Within r2SCAN meta-GGA, monoclinic Bi5TiNbWO15 (C2, No. 5) is found to have a V/N of 13.6 Å^3/atom. hexagonal Pt4Sn5 (P63/mmc, No. 194) was studied in r²SCAN+rVV10, where its V/N equals 20.8 Å^3/atom.